Computed values

r2SCAN shifted to the HSE06 gap + SOC predicts that SrBi2Se4 (space group R-3m) has a refractive index in the long-wavelength limit of 3.56, a high-frequency relative permittivity of 12.7, a RI at 589 nm of 3.96, a long-wavelength refractive-index anisotropy of 0.417, a birefringence at 589 nm of 0.147 and an optical absorption edge at 1 μm⁻¹ (direct transitions only) of 0.70 eV. r2SCAN+U gives Bi2NiHfO6 (space group P2_1/c) an E_form of -2.04 eV per atom.